NbZrGe₂O₈ (P4̄m2); optB88-vdW; calculated energy band gap 0.00 eV
Te (C2/m); PBE+D2; calculated energy band gap 0.00 eV; vs lab value: Te (P3121): band gap = 0.32 eV (300 K, direct)
In₄AlN₅ (indium aluminum nitride) (C2/m), +2% equibiaxial strain in (001); optB88-vdW; calculated energy band gap 0.34 eV
Mn₃Fe₃GaSi (manganese iron gallium silicide) (R3m); LAK; calculated energy band gap 0.00 eV